Within r2SCAN, a (100)-oriented surface of monoclinic PtP₂ (C2/c, no. 15) is found to have a surface energy of 1.10 J/m².
A (011)-oriented surface of orthorhombic SrIr₂In₅ (Immm, no. 71) was studied in r2SCAN, where its surface energy equals 0.84 J/m².
Within LDA, a (101̄1)-oriented surface of hexagonal ScAuGe (P6₃mc, no. 186) is found to have a surface energy of 1.58 J/m².
Within r2SCAN, a (130)-oriented surface of orthorhombic Sr₂Fe(CN)₂ (Ibam, no. 72) (no spin) is found to have a surface energy of 0.90 J/m².
Within r2SCAN, a (001)-oriented surface of tetragonal CaNi₂As₂ (I4/mmm, no. 139) (no spin) is found to have a surface energy of 0.88 J/m².
Within r2SCAN, a (011̄2)-oriented surface of rhombohedral Hf₃ZrC₂ (R3̄m, no. 166) is found to have a surface energy of 1.98 J/m².
Within r2SCAN, a (021)-oriented surface of monoclinic CrMnSi₂ (P2₁, no. 4) is found to have a surface energy of 1.99 J/m².
The (0001) surface of BaSrNI (R-3m) was studied in r²SCAN+rVV10, where its surface energy equals 0.54 J/m².
A (120)-oriented surface of orthorhombic InO(OH) (Pmn2₁, no. 31) was studied in r2SCAN, where its surface energy equals 1.04 J/m².
A (311̄)-oriented surface of monoclinic Bi₂O₂(SO₄) (C2/c, no. 15) was studied in r²SCAN+rVV10, where its surface energy equals 0.66 J/m².
Within r2SCAN, a (110)-oriented surface of orthorhombic FeCo₃Ge (Cmcm, no. 63) is found to have a surface energy of 2.23 J/m².
Within r²SCAN+rVV10, the (211) surface of GdCrB4 (Pbam) is found to have a surface energy of 2.78 J/m².
A (100)-oriented surface of cubic Ti₄As₃ (I4̄3d, no. 220) was studied in r2SCAN, where its surface energy equals 1.30 J/m².
Within r2SCAN, a (010)-oriented surface of orthorhombic YTa₃C₄ (Cmmm, no. 65) is found to have a surface energy of 1.51 J/m².
Within r²SCAN+rVV10, the (011) surface of AuInI4 (P21/m) is found to have a surface energy of 0.13 J/m².
Within r2SCAN, a (100)-oriented surface of orthorhombic CaY₂O₄ (Pnma, no. 62) is found to have a surface energy of 1.11 J/m².
The (105) surface of Y2BC2 (I4/mmm) was studied in r2SCAN, where its surface energy equals 1.71 J/m².
A (102)-oriented surface of tetragonal NaClF₄ (I4/mcm, no. 140) was studied in r2SCAN, where its surface energy equals 0.25 J/m².
A (103)-oriented surface of orthorhombic LiAlTiO₄ (Imma, no. 74) was studied in r2SCAN (remark: may be polar), where its surface energy equals 1.47 J/m².
Within r2SCAN, a (114)-oriented surface of powellite (CaMoO₄) is found to have a surface energy of 0.65 J/m².
A (100)-oriented surface of monoclinic Pb₂Ti₄O₉F₂ (C2/m, no. 12) was studied in r²SCAN+rVV10, where its surface energy equals 0.92 J/m².
Within r2SCAN, the (100) surface of Ni2PdP (I-4) (no spin) is found to have a surface energy of 1.50 J/m².
Within r²SCAN+rVV10, a (101)-oriented surface of orthorhombic ZrTaP (Pnma, no. 62) is found to have a surface energy of 2.39 J/m².
Within r2SCAN, a (012)-oriented surface of orthorhombic NbPtGe (Pnma, no. 62) is found to have a surface energy of 1.66 J/m².